Simulation summary

| Crystal | Space group | System | Method | Remark | Result | measured |
|---|---|---|---|---|---|---|
| SmHO | F-43m | - | HSE06 | 4f levels left out | calculated electronic band gap 4.72 eV | - |
| Cl<sub>2</sub>Hg<sub>3</sub>O<sub>2</sub> | #14 | - | DD-r²SCANH with spin-orbit coupling | - | smallest vertical gap relative to the band gap E<sub>g</sub>, both from DD-r2SCANH 0.00 eV | - |
| Al<sub>7</sub>O<sub>48</sub>Ta<sub>16</sub>Zr | #69 | - | HSE06 | - | calculated electronic band gap 0.07 eV | - |
| F<sub>2</sub>NP | #36 | C atom occupying a N lattice site | the study of a defect (r²SCAN+rVV10, against HSE06's band edges) | - | mid-gap defect formation energy in the most favourable chemical-potential limit 2.75 eV | - |
| AsCTa<sub>2</sub> | #194 | - | r2SCAN | - | average volume per atom 14.2 Å^3/atom | - |
| Ni2GeO4 | Fd-3m | - | r²SCAN+U, at 300 K with vibrations | - | atomic volume at 300 K with phonon contributions (r2SCAN+U) 10.09 Å^3/atom | - |
| NaCl-type AsSn | - | (110) surface plane | r2SCAN | - | work function 4.61 eV | - |
| HPSr<sub>2</sub> | #166 | - | HSE06 | - | calculated minimum direct band gap 2.12 eV; calculated band gap in the presence of spin-orbit coupling 2.00 eV | - |
| rock-salt InN | Fm-3m | - | r²SCAN+rVV10 | - | heat of formation -0.02 eV/atom | InN (P63mc): formation enthalpy = -4.2 kcal/mol (298 K) |
| LiHfAl6 | P4/mmm | - | r2SCAN | - | compression modulus 91 GPa | - |
| Mg<sub>2</sub>O<sub>7</sub>V<sub>2</sub> | #15 | (11-2) surface plane | r2SCAN | perhaps lowered by a distortion | surface energy γ 0.81 J m⁻² | - |
| Mo<sub>3</sub>Na<sub>2</sub>O<sub>16</sub>Te<sub>3</sub> | #5 | - | r²SCAN+rVV10 | - | shear elastic modulus 25 GPa; E-modulus 64 GPa | - |
| Ge<sub>2</sub>Ho<sub>2</sub>O<sub>7</sub> pyrogermanate | - | - | r2SCAN | 4f moments left out | net spin moment 0.00 μB/atom | - |
| Gd4Mo4O11 | Pbam | (010) surface | r2SCAN | - | surface energy γ 1.47 J m⁻² | - |
| ordered ZnSe<sub>0.75</sub>S<sub>0.25</sub> | #215 | - | an optimally tuned hybrid (PBE-based, with a spin-orbit correction) | - | calculated optimally tuned hybrid-functional separation between the lowest direct gap and the fundamental gap 0.00 eV | - |
| S<sub>4</sub>Sb<sub>2</sub>Sr<sub>3</sub>Te<sub>2</sub> | #166 | - | r²SCAN+rVV10 | - | elongation of the equilibrium morphology 1; equilibrium crystal shape (ECS) flatness 3.34; largest {hkl} Wulff area fraction 59 %; mean surface energy of the equilibrium morphology 0.30 J m⁻²; E<sub>f</sub> of a 5 nm nanoparticle -1.327 eV/atom; particle sphericity from the Wulff construction 0.70 | - |